DFT results

[PET-OMAD-S (machine-learned potential)] HgKRbSb [#216]: formation energy = -0.3 eV atom⁻¹
[MACE-MPA-0 (machine-learned potential)] Hf5Al4 [P63/mcm]: formation energy = -0.3 eV atom⁻¹
[DFT-HSE06] ordered Si₀.₅Ge₀.₅ [#95]: formation energy = 0.0 eV atom⁻¹
[PET-OMat-S (machine-learned potential)] GeSb₂Se₄ [#119]: formation energy = -0.2 eV atom⁻¹
[DFT-r2SCAN] PbBa₂GeO₆ [#123]: formation energy = -2.1 eV atom⁻¹
[LAK] V₂MnBaK₂O₈ [#164] (remark: doubtful: it includes the strain energy of another functional's geometry): formation energy = -2.8 eV atom⁻¹
[DFT-r2SCAN] Ba₂C₂Cl [#15]: formation energy = -1.0 eV atom⁻¹
[DFT-PBEsol] AlTa₂HfC₃ [#160]: formation energy = -0.5 eV atom⁻¹
[HSE06+D3(BJ)] NiFeTe [#164] (remark: doubtful: it includes the strain energy of another functional's geometry): formation energy = -0.3 eV atom⁻¹
[DFT-HSE06] LaY2Al3O9 [Cm]: formation energy = -3.3 eV atom⁻¹
[DFT-PBEsol] V₂Ti₃N₄ [#12]: formation energy = -1.6 eV atom⁻¹
[DFT-r2SCAN] InCrTe₄ [#10] (remark: doubtful: it includes the strain energy of another functional's geometry): formation energy = -0.3 eV atom⁻¹
[DFT-PBEsol] La3CoAlS7 [P63], spins ferromagnetic (remark: doubtful): formation energy = -1.7 eV atom⁻¹
[PET-OMAD-S (machine-learned potential)] Bi₄Hf₅ [#87]: formation energy = -0.2 eV atom⁻¹
[DFT-PBEsol] AgAl2AsSe2 [I-4m2]: formation energy = -0.5 eV atom⁻¹
[DFT-PBEsol] VNbF₆ [#139]: formation energy = -2.8 eV atom⁻¹
[DFT-PBE] Nb8Co2PdSb4 [I-42m]: formation energy = -0.3 eV atom⁻¹
[r2SCAN+D3(BJ)-ATM] RuMo₅Ge₂ [#115]: formation energy = -0.1 eV atom⁻¹
[DFT (LDA)] AlCoAg14 [Cmmm] (remark: doubtful: it includes the strain energy of another functional's geometry): formation energy = 0.1 eV atom⁻¹
[rev-vdW-DF2] SnHf₃S₇Se [#156]: formation energy = -1.4 eV atom⁻¹
[DFT (LDA)] Cs6RbKCu4P4 [Cm] (remark: doubtful: it includes the strain energy of another functional's geometry): formation energy = -0.3 eV atom⁻¹
[DFT-PBEsol] ZrMnY₂S₆ [#146]: formation energy = -1.6 eV atom⁻¹
[rev-vdW-DF2] Al₂AuAgO₄ [#5]: formation energy = -1.8 eV atom⁻¹
[RPA@r2SCAN] AuSrAs [#187]: formation energy = -0.9 eV atom⁻¹
[PET-OMat-S (machine-learned potential)] Fe4Ag3Pt2 [Imm2]: formation energy = 0.1 eV atom⁻¹
[DFT-r2SCAN] Fe₃PdPt₂ [#156]: formation energy = -0.1 eV atom⁻¹
[DFT-r2SCAN] Zn₃BeSeTe₃ [#38]: formation energy = -0.6 eV atom⁻¹
[DFT-r2SCAN] InKCl₃ [#148]: formation energy = -1.6 eV atom⁻¹
[r2SCAN+D3(BJ)] C₃S₈ [#2]: formation energy = 0.1 eV atom⁻¹
[DFT-r2SCAN] BaCaAg2As2 [P-3m1]: formation energy = -0.9 eV atom⁻¹
[DFT-HSE06] Cu3SiTe4 [I-42m] (remark: doubtful: it includes the strain energy of another functional's geometry): formation energy = -0.2 eV atom⁻¹
[SCAN+rVV10] PtSnZrS₆ [#163]: formation energy = -0.9 eV atom⁻¹